| crystal | symmetry | case | theory | remark | surface energy [J/m2] |
|---|---|---|---|---|---|
| ordered Ga0.2Al0.8P(100) surface | No. 82 | thickness t = 17.4 Å | PBEsol+D3(BJ) | doubtful: it includes the strain energy of another functional's geometry | 1.80 |